Computed values

r²SCAN run on BeHgC2N4 (space group C222) finished: calculated lowest direct bandgap = 2.716 eV
HSE run on Y4C3 (space group I-43d), at a pressure of 1.5 GPa finished: calculated lowest direct bandgap = 1.089 eV, median energy of optical excitations = 3.523 eV
HSE run on RbZnCoH6 (space group P312) finished: calculated lowest direct bandgap = 3.796 eV
LDA run on Pb2AlNbO6 (space group Fm-3m) finished: calculated lowest direct bandgap = 2.633 eV
HSE run on BaLaKS3 (space group Cmcm), on the lattice of BaLaAgS3 finished: calculated lowest direct bandgap = 2.771 eV
HSE06+D3(BJ) run on C18H10F3NO6S4 (space group P-1), at a pressure of 3 GPa (remark: doubtful: the cell isn't fully relaxed) finished: calculated lowest direct bandgap = 1.754 eV
HSE run on ordered CsMg0.5Cd0.5Sb0.75As0.25 (space group Fmm2), at a pressure of 1.5 GPa finished: calculated lowest direct bandgap = 0.946 eV
SCAN0 run on ReSTe (space group F-43m), -1.5% [110] uniaxial strain finished: calculated lowest direct bandgap = 1.703 eV
r²SCAN run on AlSeF (space group C2/m) finished: calculated lowest direct bandgap = 4.081 eV
evGW@r2SCAN run on ZnSiO3 (zinc metasilicate) (space group Amm2), cell parameters taken from ZnGeO3 finished: calculated lowest direct bandgap = 6.341 eV
HSE06+D3 run on AsS2 (space group C2/m) finished: calculated lowest direct bandgap = 1.908 eV
HSE run on Rb3NbTe4 (space group I-43m) finished: calculated lowest direct bandgap = 1.843 eV, single-crystal elastic constant C11 = 24.12 GPa, single-crystal elastic constant C12 = 3.73 GPa, single-crystal elastic constant C44 = -2.99 GPa